Computed values

crystal	case	functional	remark	result
CF adsorption complex on clean Co(0001)	molecular adsorbate, areal density 1.19 nm⁻²	RPBE	-	minimum C-Co distance between adsorbate C and surface Co 1.88 Å
CH3C(C)CH* on Al/Co-terminated CoAl(110)	-	rev-vdW-DF2	-	nearest surface Co distance from adsorbate C 1.82 Å; nearest surface Al distance from adsorbate C 1.99 Å; longest C–C bond in the adsorbed species 1.51 Å; longest carbon-hydrogen bond length in the adsorbate 1.11 Å
clean Si-Co-Si trilayer-terminated CoSi2(111) with adsorbed Mo(CO)6	molecular adsorbate, areal density 0.91 nm⁻²	vdW-DF2	at best metastable, as a reacted form is lower in r2SCAN+rVV10	minimum C-Co distance between adsorbate C and surface Co 1.89 Å